First-principles data

Compound  Space group  Case  Method  Remark  Result
Bi2 Ca4 Sb1  I-42d  substitutional indium on the bismuth site, 1-in-8 replacement  r2SCAN  -  DOS near EF (about ±0.4 eV) 0.197 states/eV per atom
Nb7 P8 Ta1  Cmm2  -  MACE-MPA-0 (machine-learned potential)  -  Voigt–Reuss–Hill shear modulus 112.4 GPa; Hill Young's modulus EH 285.5 GPa; Poisson's ratio (Voigt–Reuss–Hill average) 0.270
TiVO3  R3c  Mg substituting for V, 1 in 8  AM05  -  net spin magnetisation per cell 3 μ_B; largest local magnetic moment (spin contribution) 1.928 μ_B
Ba1 Cu1 Ga2 Pd1  P4/nmm  (1 1 0)-oriented surface, film thickness 6.5 Å  LDA  -  electron work function 2.92 eV
In2 La3 Zn1  P-3m1  (10-10)-oriented surface, film thickness 9.4 Å  HISS  doubtful: it includes the strain energy of another functional's geometry  surface energy σ 0.89 J/m^2
Mn  Cmcm  neutral single vacancy (11-fold site), 24-atom simulation cell  PBEsol  -  DOS near EF (about ±0.4 eV) 1.366 states/eV per atom; DOS spin polarization near EF -0.32 %; net spin magnetisation per cell 1.728 μ_B; largest local magnetic moment (spin contribution) 1.217 μ_B
Ag2 Co5 Ni3  P3m1  substitutional rhodium on the cobalt site (site 5 of 5), doped with 20% rhodium  PBEsol+SOC  -  DOS near EF (about ±0.4 eV) 1.162 states/eV per atom; net spin magnetisation per cell 9.495 μ_B; largest local magnetic moment (spin contribution) 1.842 μ_B; magnitude of the largest atomic orbital magnetic moment 0.098 μ_B
As1 Cu1 O4 Pb1  P-1  (0 0 1)-oriented surface, film thickness 15.0 Å  HSE06  -  conduction band minimum below the vacuum level 4.36 eV
Pd4 W1  -  (001)-cut slab, roughly 8 Å in thickness, outermost Pd sites occupied by Ag  PBEsol  -  electron work function 4.55 eV
Mo2 Se8 Ti1 W1  Imm2  neutral molybdenum-on-selenium antisite (site 1 of 4), 24-atom simulation cell  rVV10  doubtful: the cells may differ in a second way, such as a distortion that only some of them made, so their differences needn't come from the stated change  DOS near EF (about ±0.4 eV) 0.303 states/eV per atom
Al1 La2 Pd3 Zn4  P-4m2  neutral palladium vacancy (5-fold site), supercell size: 30 atoms, reference: pure elements  HSE06  doubtful: it includes the strain energy of another functional's geometry  ΔEf 1.67 eV
Cr1 Na3 O4  I-42m  (1 0 0)-oriented surface, film thickness 7.5 Å  PBEsol  -  net spin moment 0.12 Bohr magnetons per atom
Ca2 Na3 O6 Ta1  Fddd  (0 0 1)-oriented surface, film thickness 14.6 Å  optB88-vdW  doubtful: it includes the strain energy of another functional's geometry  surface energy σ 1.25 J/m^2
HfZrMo2O10  P-1  -  r²SCAN+D3(BJ)  -  average volume per atom 15.6 Å³ per atom
Ge1 Rh2 Si1 Sr1  P4/nmm  (1 1 0)-oriented surface, film thickness 4.2 Å  r2SCAN  -  average nearest-neighbor distance ⟨dNN⟩ 2.507 angstrom; film thickness measured between the outermost atomic centers 2.579 angstrom; separation of the closest pair of atoms 2.329 angstrom
La2YIn3Te6  C2/m  neutral In vacancy (site 1 of 2), 36-atom cell, from the pure elements  TM  doubtful: it includes the strain energy of another functional's geometry  ΔEf 0.32 eV
YSc4Pd5  P4/mmm  (110) surface, 4.7 Å film  PET-OMAD-S (machine-learned potential)  -  surface energy σ 1.10 J/m^2
Al1 In7 Sb8  Amm2  neutral indium self-interstitial, supercell size: 32 atoms, reference: pure elements  HSE06  doubtful: it includes the strain energy of another functional's geometry  ΔEf 2.15 eV
La4 P4 S3 Se1  Pmn2_1  -  PBEsol  -  direction-averaged hole mass mh (harmonic mean) 2.437 m₀; formation energy referenced to the Pnma phases of LaPS and LaPSe 4.217 meV per atom
Cu1 La1 O3  Pbcm  (0 1 0)-oriented surface, film thickness 12.6 Å  HSE06  -  surface energy σ 0.98 J/m^2
Al5 In1 Sb6  Cm  substitutional tellurium on the antimony site (site 6 of 6), 1-in-18 replacement  r²SCAN+rVV10  -  calculated largest spacing between adjacent energy levels near the Fermi level 1.018 eV; calculated occupied-unoccupied gap 0.000 eV
ZrW2MoS8  Pmm2  -  PBEsol+DMFT  -  largest lasting magnetic moment of any d shell in the paramagnetic regime 0.000 μ_B; max. d-shell μ_inst 1.737 μ_B; quasiparticle mass renormalisation 1.008
orthorhombic BaSi2  Pnma  substitutional thallium on the silicon site (site 3 of 3), 1-in-16 replacement  r2SCAN  -  net spin magnetisation per cell 1 μ_B; largest local magnetic moment (spin contribution) 0.121 μ_B
Hf2 Ir1 O8 W1  Cmm2  neutral tungsten-on-hafnium antisite (site 1 of 2), 24-atom simulation cell  AM05  -  DOS near EF (about ±0.4 eV) 0.367 states/eV per atom
Rh3 W2 Zn1  P4/mmm  neutral zinc vacancy, supercell size: 24 atoms, reference: pure elements  SOGGA  doubtful: it includes the strain energy of another functional's geometry  ΔEf 2.80 eV
Mo3 Se6 Ta1 Te2  P1  neutral molybdenum self-interstitial, 24-atom simulation cell  HSE06  doubtful: the cells may differ in a second way, such as a distortion that only some of them made, so their differences needn't come from the stated change  DOS near EF (about ±0.4 eV) 0.118 states/eV per atom
Se6 Sn1 Ta1 Ti1  P3m1  substitutional aluminum on the tin site, 1-in-4 replacement  rVV10  -  substitution energy E_sub -1.20 eV
Ga3 Ir2 La2  C2/m  -  HISS+SOC  -  calculated E_gap 0.00 eV
B2 Co3 Zr1  P6/mmm  substitutional carbon on the boron site, 1-in-12 replacement  PET-OMat-S (machine-learned potential)  -  substitution energy E_sub 1.21 eV
Rb3FeO3  C2/m  Ni substituting for Fe, 1 in 4  vdW-DF-cx  doubtful: it includes the strain energy of another functional's geometry  substitution energy E_sub 1.93 eV
Ag5 Sr2 Zn5  Pmmm  -  r2SCAN  -  unit-cell edge length a 4.476 angstrom; unit-cell parameter b 5.448 angstrom; cell parameter along the c axis 9.792 angstrom
Cs2CdGeTe4  I-42m  (100) surface, 4.5 Å film  r2SCAN  -  surface energy σ 0.20 J/m^2